Simulation summary

ordered Sc₀.₁₂₅Al₀.₈₇₅N (space group Cm, No. 8), Mo_Al defect, ordered alloy, Wyckoff position 2a, coordinated by 4 N at an average distance of 1.91 Å, chemical potentials referenced to the elemental phases by HSE (remark: a hybrid suits this metal reservoir poorly; not checked against measurements) => formation energy with Fermi level at valence band top (charge -1) 8.69 eV, formation energy with Fermi level at valence band top (charge -2) 13.91 eV
alpha-silicon nitride, Ir_Si defect, Wyckoff 6c, CN = 4 (N), d_avg = 1.74 Å, growth conditions minimizing the formation energy, with μ_Ir − μ_Ir(element) = -0.07 eV and μ_Si − μ_Si(element) = -1.6 eV by r²SCAN with HSE06 band edges (remark: not checked against measurements) => formation energy with Fermi level at valence band top (charge +1) 3.54 eV, formation energy with Fermi level at valence band top (charge 0) 5.85 eV, formation energy with Fermi level at valence band top (charge -1) 9.24 eV, formation energy with Fermi level at valence band top (charge -2) 13.57 eV, formation energy with Fermi level in mid gap 5.85 eV
alpha-aluminum trifluoride (space group R3̄c, No. 167), Cl_F defect, optimal growth conditions for doping, Cl at -2.37 eV and F at -5.17 eV on a chemical-potential scale where the pure elements are 0 by r²SCAN with HSE06 band edges (remark: the defect may not keep this charge in a larger cell; an unsure finite-size correction; not checked against measurements) => formation energy with Fermi level at valence band top (charge +4) -1.09 eV, formation energy with Fermi level at valence band top (charge +3) -1.55 eV
magnesia, Ptᵢ defect, growth conditions chosen to minimise the dopant's formation energy, Pt chemical potential 0 eV referenced to the element by r²SCAN with HSE06 band edges (remark: a lower state may be missing; an unsure finite-size correction; not checked against measurements) => formation energy with Fermi level at valence band top (charge +3) 4.53 eV, formation energy with Fermi level at valence band top (charge +2) 5.28 eV
ordered Hf₀.₅Zr₀.₅O₂ (space group P1̄, No. 2), Feᵢ defect, atomically ordered alloy, growth limit most favourable to defect formation, iron chemical potential of 0 eV measured from the element by r²SCAN with HSE06 band edges (remark: a lower state may be missing; an unsure finite-size correction; not checked against measurements) => formation energy with Fermi level at valence band top (charge +4) -6.24 eV
InAl7N8 (space group Cm), Ni on Al's site, an ordered alloy, on the 2a site with 4 N neighbours at a mean 1.91 Å, with chemical potentials relative to the elements of -0.6 eV for Ni and -3.06 eV for Al by r²SCAN with HSE06 band edges (remark: not checked against measurements) => formation energy with Fermi level at valence band top (charge +1) 1.74 eV, formation energy with Fermi level at valence band top (charge 0) 2.42 eV, formation energy with Fermi level at valence band top (charge -1) 4.74 eV, formation energy with Fermi level at valence band top (charge -2) 9.10 eV, formation energy with Fermi level in mid gap 2.42 eV
3R-MoS2 (space group R3m), Fe on Mo's site, in the growth that favours it most, with chemical potentials relative to the elements of -0.44 eV for Fe and -1.71 eV for Mo by r²SCAN+rVV10 with HSE06 band edges (remark: not checked against measurements) => formation energy with Fermi level at valence band top (charge +1) 2.07 eV, formation energy with Fermi level at valence band top (charge 0) 2.29 eV, formation energy with Fermi level at valence band top (charge -1) 2.96 eV, formation energy with Fermi level at valence band top (charge -2) 4.11 eV, formation energy with Fermi level in mid gap 2.24 eV
zinc-blende Ge₀.₅Si₀.₅ (space group F4̄3m, No. 216), Cu_Ge defect, optimal growth conditions for doping, Cu at -0.1 eV and Ge at 0 eV on a chemical-potential scale where the pure elements are 0 by r²SCAN with HSE06 band edges + a hydrogenic model with r²SCAN's band mass (remark: not checked against measurements) => formation energy with Fermi level at valence band top (charge 0) 2.57 eV